Computed values

## TaF5 adsorbed on Si-terminated TaSi2(10-12)
rev-vdW-DF2 results
remark: this method missed its lab check
E_ads (negative if bound): -0.72 eV
energy of formation from Ta(s), HF(g) and H2(g): -6.04 eV

## CH3OH on (010)-oriented NiSi with a mixed Ni/Si terminating layer (crystal axes chosen so that b < a < c)
RPBE//rev-vdW-DF2 results
remark: the same calculation in rev-vdW-DF2 missed its lab check
E_ads (negative if bound): -0.22 eV
E_f [CH4(g)/H2O(g)/H2(g) reference]: 1.07 eV

## CH3 adsorbed on Si-terminated NiSi2(111)
RPBE//rev-vdW-DF2 results
remark: the same calculation in rev-vdW-DF2 missed its lab check
E_ads (negative if bound): -2.29 eV
formation energy with CH4(g) and H2(g) as reference states: 0.08 eV

## Ru(PF3)5 adsorbed on Ru(0001)
optB88-vdW//rev-vdW-DF2 results
remark: the same calculation in rev-vdW-DF2 missed its lab check
E_ads (negative if bound): -0.74 eV
E_form using solid Ru and HF, PH3 and H2 gases as references: -10.76 eV

## MeOH adsorbed on bare monoclinic ZrO2(-111), non-dissociative adsorption, θ = 0.75 nm⁻²
ωB97M-V//r2SCAN+rVV10 results
adsorption energy E_ads (negative = exothermic): -1.43 eV

## Cl(ads) on amorphous SiO2, OH coverage 4.1 groups/nm², θ = 0.69 nm⁻²
r2SCAN+rVV10 results
remark: this method missed its lab check; one small patch, and a learned potential made the glass; the surface is metastable, as it has a lower form
adsorption energy E_ads (negative = exothermic): -0.52 eV
E_ad referenced to 0.5 Cl2: 0.79 eV

## Si(100)-(2×1) with one H on each dimer atom and adsorbed MoO2Cl2, non-dissociative adsorption, θ = 0.85 nm⁻²
RPA@PBEsol//r2SCAN+rVV10 results
remark: not checked against measurements; at best metastable, as a reacted form is lower in r2SCAN+rVV10
adsorption energy E_ads (negative = exothermic): -0.35 eV

## AlCl3 adsorbed on θ-TaN(0001), with a full layer of NH in the places of the next N, coverage 1.12 per nm², intact
r2SCAN+rVV10 results
remark: not checked against measurements; an idealized termination; counts from the monomer, though the vapour can be largely dimers; a bond of the surface opens
adsorption energy E_ads (negative = exothermic): -2.06 eV